Simulation summary

Calculations on F [Fmmm] (at 6 GPa) with r2SCAN+rVV10 yield an electron effective mass m* of 1.18 m0.